Computed values

According to r²SCAN, Na2Mn(SO4)F2 (C2/c, monoclinic) (element: Na) has a mean binding energy of the Na of 3.91 eV per atom, a mean voltage for removing all the Na of 3.91 V, a swelling with the Na, against the emptied crystal of 7.9 %, an energy above rivals with all the Na removed of 24 meV per atom and a specific energy as a cathode for Na of 892 Wh/kg.

According to r²SCAN, Na6Cu9(PO4)8 (P-1, triclinic) has a mean binding energy of the Na of 4.65 eV per atom, a swelling with the Na, against the emptied crystal of 7.7 %, a mean voltage for removing all the Na of 4.65 V, an energy above rivals with all the Na removed of 87 meV per atom and an energy above rivals once emptied of Na of 87 meV per atom.

At the r2SCAN+U level, NaLaNiRuO6 (P2_1, monoclinic) (element: Na) shows a mean binding energy of the Na of 3.71 eV per atom, a mean voltage for removing all the Na of 3.71 V, a swelling with the Na, against the emptied crystal of 1.5 %, an energy above rivals with all the Na removed of 67 meV per atom and a largest strain on taking out all its Na of 2.5 %.

At the r2SCAN+U level, Na2Mn3(AsO4)3 (C2/c) (element: Na) shows a mean binding energy of the Na of 3.68 eV per atom, a mean voltage for removing all the Na of 3.68 V, a swelling with the Na, against the emptied crystal of 7.8 %, an energy above rivals with all the Na removed of 29 meV per atom and a largest strain on taking out all its Na of 7.2 %.

At the r2SCAN+rVV10 level, CsNaVSe3 (Cmcm) shows a mean binding energy of the Na of 2.18 eV per atom, a swelling with the Na, against the emptied crystal of 17.4 %, a mean voltage for removing all the Na of 2.18 V, an energy above rivals with all the Na removed of 68 meV per atom and an energy above rivals once emptied of Na of 68 meV per atom.

At the r²SCAN level, NaNiTiF7 (Imma, orthorhombic) (element: Na) shows a mean binding energy of the Na of 5.93 eV per atom, a mean voltage for removing all the Na of 5.93 V, a swelling with the Na, against the emptied crystal of 17.4 %, an energy above rivals with all the Na removed of 56 meV per atom and a specific energy as a cathode for Na of 605 Wh/kg.

At the r²SCAN level, NaCuTiF7 (Imma, orthorhombic) (element: Na) shows a mean binding energy of the Na of 5.78 eV per atom, a mean voltage for removing all the Na of 5.78 V, a swelling with the Na, against the emptied crystal of 18.3 %, an energy above rivals with all the Na removed of 48 meV per atom and a specific energy as a cathode for Na of 579 Wh/kg.

According to r2SCAN+U, NaMnB2O5 (C2/c, monoclinic) (element: Na) has a mean binding energy of the Na of 3.90 eV per atom, a mean voltage for removing all the Na of 3.90 V, a swelling with the Na, against the emptied crystal of 15.6 %, an energy above rivals with all the Na removed of 83 meV per atom and a mean voltage of taking out all its Na of 3.90 V.